DFT results

formula & space group & system & theory & remark & result \\
\hline
Co & - & (001) film, about 10 Å thick, with Ir for the outermost Co & DFT-PBEsol & doubtful & density of states within about 0.2 eV of the Fermi level 1.367 states/eV per atom; spin polarisation near the Fermi level -38.07 %; largest spin moment on one atom 1.730 μB \\
Ge₂Si & Imma & Al_Ge (next to 4 Ge), 1 in 20 & DFT-PBE & doubtful: it includes the strain energy of another functional's geometry & substitution energy 0.43 eV \\
LaAgO₂ & P6₃/mmc & (11-20) facet, 9.6 Å film & DFT-PBE & - & electron affinity 1.77 eV \\
chalcopyrite AgGaTe₂ & - & (110) facet, 6.7 Å film & r²SCAN+D3(BJ) & - & ionization potential 5.48 eV \\